Within GFN1-xTB (tight binding), P replacing S (P(S)) (site 3 of 4) in ZrTiSe₂S₂ (P3m1) (substitution level 1/12) is found to have a density of states within about 0.4 eV of the Fermi level of 0.863 states/eV per atom.
A 2D form of WMoO₄Br₄ (Pm) (1L) was studied in HSE06@PBE, where its calculated band gap equals 2.2 eV.
Within HSE06@PBE, the (010) surface of GaAlB2N4 (Cm) (5.7 Å film) (remark: doubtful: differences from other cells or methods may come from unequal k-meshes, smearings or other settings) is found to have an ionization potential of 6.3 eV.
Within r2SCAN meta-GGA, In replacing Sn (In(Sn)) in ThCoSn (P6̄2m) (substitution level 1/9) is found to have a lattice constant a of 7.356 Å, a lattice constant c of 4.034 Å, a mean distance from the doped site to its 12 nearest neighbours of 3.101 Å and a change in volume per atom of -0.028 %.
Within DFT (PBEsol), a neutral vacancy on the O sublattice (V(O)) (site 1 of 2) in HfZrSi₂O₈ (I4̄m2) (36-atom supercell, elemental reference states) (remark: doubtful: it includes the strain energy of another functional's geometry) is found to have a formation energy of 5.9 eV.
A neutral vacancy on the Cu sublattice (V(Cu)) (site 1 of 2) in MgCu₂SnTe₄ (I4̄) (32 atoms per supercell) was studied in DFT (PBE), where its mean outward shift of the defect site's first shell of neighbours equals -0.078 Å and its largest shift of a host atom equals 0.085 Å.
LiVO2 (R-3m) was studied in AM05, where its volume equals 8 Å³ per atom.
I replacing Te (I(Te)) in MoSTe (P3̄m1) (with 12.5% iodine and -0.8% equibiaxial strain parallel to (0001) in the ordered crystal's frame) was studied in r²SCAN+rVV10, where its calculated gap between filled and empty levels equals 0.000 eV.
a NiCuAl₃(112̄0) slab (P3m1) (6.1 Å slab) was studied in DFT (PBEsol), where its work function equals 4.7 eV.
Within DFT (PBEsol), Ti₄CN₃ (P4/mmm) is found to have a lowest optical phonon at the zone centre (negative if imaginary) of 202.0 cm⁻¹.
Within DFT (PBEsol), a neutral vacancy on the N sublattice (V(N)) (site 5 of 6) in GaAl₂N₃ (P3m1) (48 atoms per supercell) (remark: doubtful) is found to have a net spin moment of the cell of 0.188 μB and a largest spin moment on one atom of 0.006 μB.
Within MACE-MPA-0 (machine-learned potential), ordered Hf₀.₅Zr₀.₅Se₂ (I4̄m2) is found to have a formation energy of -1.2 eV per atom.
kesterite-type CZTSe was studied in DFT (PBEsol), where its lattice constant a equals 5.672 Å and its lattice constant c equals 11.30 Å. When it is measured, a = 5.688, c = 11.338 Å (XRD).
Hf replacing Ta (Hf(Ta)) in Ti₂TaNbRu₄ (P4/mmm) (substitution level 1/4) was studied in DFT (PBEsol) (remark: doubtful), where its density of states within about 0.4 eV of the Fermi level equals 0.727 states/eV per atom.
alpha-Zr (P63/mmc) was studied in DFT (PBE), where its lattice constant a equals 3.233 Å, its lattice constant c equals 5.171 Å, its density equals 6.473 g/cm³, its mean distance to the nearest neighbour equals 3.189 Å and its mean distance from Zr to its 12 nearest neighbours equals 3.211 Å. In experiments on it, a = 3.23, c = 5.15 Å (hcp, polycrystal, 97.6% purity, textured) and the density is 6.52 g/cm³ (α, hcp, 293 K).
Within DFT (PBEsol), Sc₃In₂Ga₃BAl₃N₁₂ (P3) is found to have a hole mass (harmonic mean over directions) of 0.767 m_e, a shear modulus (Hill average) of 71.38 GPa, a Young's modulus (Hill average) of 188.4 GPa, a highest zone-centre vibration of the computed cell of 777.0 cm⁻¹, an energy of mixing from Sc3Ga5BAl3N12 and Sc3In5BAl3N12 in the P31m structure of -14.75 meV/atom and a Poisson's ratio (Hill average) of 0.320.
Within r2SCAN meta-GGA, a neutral vacancy on the Si sublattice (V(Si)) (site 1 of 2) in Ge₂Si (Pmn2₁) (supercell size: 24 atoms, chemical potential limit: Ge-rich) (remark: doubtful) is found to have a formation energy of 2.8 eV.
Within PET-OMAD-S (machine-learned potential), neutral C at an interstitial site (Cᵢ) in ordered PtGe₀.₂₅Si₀.₇₅ (Pm) (32-atom supercell, elemental reference states) is found to have a formation energy of 3.2 eV.
Cu substituting for Ge in MoGeSi (I4mm) (20% Cu) was studied in DFT (PBEsol), where its density of states within about 0.4 eV of the Fermi level equals 0.431 states/eV per atom.
Within DFT (PBEsol), a Ru₃Pt(100) slab (Imm2) (4.1 Å slab) is found to have a work function of 4.7 eV.
CaY₂Se₄ (P2/m) was studied in revPBE (remark: doubtful: it includes the strain energy of another functional's geometry), where its formation energy equals -1.9 eV per atom.
Within DFT-LDA, Hf₂TiSnS₈ (Pm) (remark: doubtful: it includes the strain energy of another functional's geometry) is found to have a formation energy of -1.3 eV per atom.
A neutral vacancy on the Mg sublattice (V(Mg)) (next to 2 O) in Mg₃ZnS₃O (Amm2) (32 atoms per supercell) was studied in DFT (PBEsol), where its calculated widest gap near the Fermi level equals 2.454 eV and its calculated gap between filled and empty levels equals 0.000 eV.
Within DFT (PBEsol), a GaAlNP(112̄0) slab (P3m1) (7.0 Å slab) is found to have a surface energy of 0.5 J/m².